Calculated properties

| formula | space group | system | theory | remark | result |
|---|---|---|---|---|---|
| elementary step Ta(N(CH3)2)5(NH3)* → Ta(N(CH3)2)5* + NH3* on the N-terminated ε-TaN(10-11) surface | - | - | rev-vdW-DF2 | this method missed its lab check | energy barrier for the surface reaction from the adsorbed initial state 0.19 eV |
| shorted thin-film capacitor of wurtzite-structured Al0.67Sc0.33N(0001) with Ti-terminated TiN(111) as top and bottom electrodes | - | 8 cation planes thick, ordered alloy with zigzag chains of the rarer cation, rock-salt TiN strained to fit the film, single domain, with Al in place of the metal of the electrode's first plane at its top interface, polarized toward the top interface, at the interface that the polarization points away from | r2SCAN+rVV10 | not checked against measurements; the electrode is strained by up to 5.6% | distance between the film's outermost cation plane and the first electrode plane 2.46 Å; buckling of the interfacial electrode plane 0.06 Å; Bader charge summed over the near half of the electrode, per interface area 5.80 e/nm²; average Bader charge of the film's outermost N atoms -2.18 e; furthest extent of the film's nitrogen beyond its last cation layer towards the electrode 0.87 Å |
| HfZrO4 | Pc | Sc on Hf's site next to Ti on Hf's site, polar orthorhombic phase, Hf and Zr in alternate (001) planes, charge 0, spin 1/2, about C1 symmetry, nucleus: Zr with 7 O at 2.02 to 2.29 Å, 2.28 Å from the atom with the most spin | HSE06 hybrid DFT | hardly checked against measurements for such a metal; a lower, rearranged state exists; the isotropic part is numerically unsure by about 3 MHz; the isotropic part lacks core polarization | ⁹¹Zr principal hyperfine coupling constant of smallest magnitude 6.82 MHz; A(⁹¹Zr) principal value (middle in magnitude) 7.53 MHz; ⁹¹Zr principal hyperfine coupling constant of largest magnitude 8.12 MHz |
| interstitial H near the interface of HfO2 on GaN(0001) | - | 0.1 Å into the GaN from interface 2, the N face, (000-1), of GaN against HfO2, bonded to 1 N at charge +1, bonded to 3 Hf at charge -1 | HSE06 hybrid DFT | one site in one model; includes a wider rearrangement of the stack; the H stays a proton, with its electrons on the stack's own atoms; not converged with the cell's size; this method missed its lab check | effective U for charge state 0 -2.80 eV |
| gaseous Mg(OiPr)2 | - | name: diisopropoxomagnesium | G0W0@ωB97X-D3(BJ)//ωB97X-D3(BJ) | - | EB of occupied level 1 (numbered from the HOMO, degenerate levels grouped) 9.7 eV |
| antipolar o-Hf0.5Zr0.5O2 (Pbca) doped with 6.25 cat.% Sc and with H on 3.12% of the anion sites | - | zero stress, one Hf15Zr15Sc2O62H2 special quasirandom structure (SQS) | HSE06 on r2SCAN+rVV10 geometries | not checked against measurements | HOMO offset relative to the polar orthorhombic Pca2_1 phase, with levels aligned at the anions -0.07 eV; conduction-band offset relative to the polar Pca21 phase (anion-aligned) -0.15 eV |
| PF2O adsorbed on Rh(100) | - | - | r2SCAN+rVV10//rev-vdW-DF2 | the same calculation in rev-vdW-DF2 missed its lab check | ΔE_form (ref. H2O(g), PH3(g), HF(g), H2(g)) -3.66 eV |
| a-InGaZnO (In:Ga:Zn = 2:3:1) | - | O atom (bonded to 2 Ga and 1 Zn; 2.88 Å from the defect) at an O vacancy (charge +2; the missing O was bonded to 1 In and 2 Ga; nearest metals In at 1.9 Å, Ga at 2.5 Å, Ga at 2.6 Å, Ga at 3.0 Å and Ga at 3.3 Å) | r2SCAN meta-GGA | such values missed their lab check; a learned potential made the glass | oxygen-17 quadrupolar coupling C_Q 5.03 MHz; asymmetry parameter of the nuclear quadrupole interaction 0.38 |
| α-quartz GeO2 | P3121 | interstitial vanadium (V, which isn't a vacancy), in the lowest form on its migration path | DD-r2SCAN | a rival form or path lies close; the supercell may bias an open shell's anisotropy; not checked against measurements | lowest of the three principal elastic dipole components, charge +2, Fermi level pinned to the VBM (positive = lattice dilation) 0.2 eV; P2 (principal elastic dipole components ordered P1 ≤ P2 ≤ P3, positive = expansive), q = +2, EF = E_VBM 1.9 eV; highest principal component of the elastic dipole tensor, P_max (charge state +2, Fermi level at the valence band maximum, positive for expansion of the host) 6.0 eV |
| otherwise hydrogen-saturated 2×1 silicon (001) surface | - | band of the Ge-Si stretch of SiH3 bonded to Ge (one mode per cell) at the reacting site after the step SiH3Cl(g) → SiH3* + Cl* (at neighbouring atoms of two dimers in one row (bare Ge and bare Ge)), 2.4 nm² surface cell | rev-vdW-DF2 | the product may have lower forms | average length of the stretching bonds 2.392 Å |
| an O vacancy with added H near the interface of amorphous HfO2 on amorphous SiO2 | - | 5.5 Å into the amorphous SiO2 from interface 1 | r2SCAN meta-GGA | one site in one model; one charge is only metastable; the passivant doesn't stay bonded at the defect; the same calculation in HSE06 missed its lab check | thermodynamic charge-state transition energy (+3/+1) measured from the valence band top of amorphous HfO2 -0.11 eV; thermodynamic charge-state transition energy (+2/+1) measured from the valence band top of amorphous HfO2 -1.66 eV |
| HF2⁻-induced Si–Si bond breaking in SiH(OSiH3)(SiH3)–SiH3 in water (cluster model for native silicon oxide) | - | 3 extra explicit H2O, [etchant] = 1 M, associative pathway | ωB97M-V/C-PCM//B3LYP-D4 | this method missed its lab check; no saddle was found, so a constrained structure stands in for it; in ωB97M-V/SMD it lies below a neighboring minimum, so is no barrier from that side | Gibbs energy of activation Δ‡G for TS1 measured from the isolated reactants (formation of the Si-F bond, 25 °C) 34.1 kJ/mol |